Relaxed structures from a DFT study of the aqueous cleavage of the Si-Ge bond of Si(GeH3)(OH)2-GeH3 (a cluster model of SiGe) by F⁻; 6 further explicit waters

They can include metastable forms and fragments. Learned potentials proposed many of the starting structures.

The reactants' complex (1 F, 2 Ge, 20 H, 8 O and 1 Si atoms, charge -1, singlet), relaxed in B3LYP-D4 in a continuum of water:
32
pbc="F F F"
O 1.207 -0.973 -0.708
Si 1.175 0.63 -1.121
O 0.303 1.536 -0.053
Ge 3.435 1.383 -0.933
Ge 0.306 0.88 -3.347
F -2.181 1.298 0.202
O 0.627 1.073 2.696
O 1.671 -1.438 2.049
O -2.042 0.188 2.531
O -2.971 -0.594 -1.372
O -0.996 -2.357 2.128
O -1.017 -2.384 -0.64
H 0.354 -1.51 -0.748
H -0.71 1.449 0.002
H 3.563 2.875 -1.308
H 3.952 1.215 0.514
H 4.373 0.586 -1.864
H 0.149 2.371 -3.72
H -1.072 0.208 -3.546
H 1.27 0.248 -4.377
H -0.306 0.797 2.833
H 0.629 1.347 1.752
H 1.394 -0.55 2.377
H 1.633 -1.336 1.074
H -2.809 0.419 3.076
H -2.181 0.632 1.645
H -2.742 -0.315 -2.271
H -2.691 0.168 -0.79
H -0.038 -2.132 2.181
H -1.445 -1.501 2.317
H -1.094 -2.435 0.345
H -1.748 -1.778 -0.921

The products' complex (1 F, 2 Ge, 20 H, 8 O and 1 Si atoms, charge -1, singlet), relaxed in B3LYP-D4 in a continuum of water:
32
pbc="F F F"
O -0.812 2.142 -0.642
Si -0.645 0.986 -1.711
O 0.373 -0.238 -1.261
Ge -2.672 -0.073 -2.385
Ge -0.055 -3.677 -1.774
F 0.015 1.6 -3.092
O -0.688 -1.293 1.226
O 2.571 0.485 0.129
O -1.624 1.254 1.776
O 1.362 2.931 0.591
O 0.806 1.9 3.114
O 1.656 -0.71 2.475
H 0.519 2.702 0.081
H -1.423 -3.118 -1.356
H -2.457 -1.126 -3.495
H -3.69 0.957 -2.928
H -3.346 -0.793 -1.198
H 0.393 -3.021 -3.091
H -0.17 -5.2 -1.983
H 0.982 -3.396 -0.674
H -1.116 -0.433 1.468
H -0.366 -1.134 0.315
H 2.391 0.022 0.978
H 1.217 0.008 -0.788
H -0.869 1.513 2.348
H -1.373 1.612 0.879
H 2.299 1.416 0.299
H 1.636 3.812 0.296
H 1.173 0.995 3.014
H 1.079 2.362 2.289
H 0.807 -1.054 2.089
H 2.026 -1.428 3.01

An intermediate (1 F, 2 Ge, 20 H, 8 O and 1 Si atoms, charge -1, singlet), relaxed in B3LYP-D4 in a continuum of water:
32
pbc="F F F"
O 0.658 -0.97 -0.615
Si 0.848 0.527 -1.36
O 0.332 1.931 -0.535
Ge 3.108 0.813 -0.349
Ge 1.63 0.655 -3.648
F -0.794 0.411 -2.074
O -2.561 0.356 2
O 0.904 -1.088 2.125
O -1.529 -2.254 2.265
O -3.132 0.072 -0.705
O -0.038 1.562 2.157
O -1.737 -2.384 -0.522
H -0.206 -1.44 -0.726
H -0.552 2.231 -0.801
H 4.102 -0.366 -0.615
H 3.886 2.043 -0.926
H 3.224 1.03 1.196
H 1.231 1.996 -4.323
H 1.05 -0.457 -4.564
H 3.172 0.562 -3.79
H -2.313 -0.576 2.185
H -0.597 -1.911 2.326
H 0.663 -0.156 2.318
H 0.923 -1.102 1.138
H -1.717 0.849 2.103
H -1.628 -2.909 2.973
H -2.321 0.327 -1.191
H -2.93 0.253 0.245
H 0.217 2.332 2.686
H 0.169 1.791 1.217
H -1.7 -2.492 0.454
H -2.363 -1.636 -0.645

An intermediate (1 F, 2 Ge, 20 H, 8 O and 1 Si atoms, charge -1, singlet), relaxed in B3LYP-D4 in a continuum of water:
32
pbc="F F F"
O -1.341 0.155 -1.41
Si -0.561 -1.219 -1.845
O 0.553 -1.722 -0.773
Ge 0.456 -1.074 -3.987
Ge 0.587 2.804 -1.173
F -1.765 -2.314 -1.858
O -2.591 0.59 1.071
O 0.07 -2.288 1.711
O -2.612 -1.921 2.073
O 1.45 -0.016 2.503
O -0.505 1.924 2.304
O 2.642 -0.025 0.059
H -0.791 1.008 -1.405
H 0.316 -1.962 0.189
H -0.574 -0.629 -5.043
H 1.05 -2.43 -4.413
H 1.59 -0.031 -3.937
H 2.149 2.461 -1.021
H 0.508 3.556 0.245
H 0.84 4.14 -2.008
H -1.863 1.074 1.534
H -2.227 0.418 0.176
H -0.895 -2.176 1.905
H 0.52 -1.525 2.142
H -2.905 -1.894 2.996
H -2.663 -0.98 1.754
H 2.094 0.019 3.226
H 1.977 0.032 1.662
H 0.217 1.26 2.412
H -0.177 2.528 1.612
H 1.968 -0.613 -0.348
H 2.485 0.848 -0.352
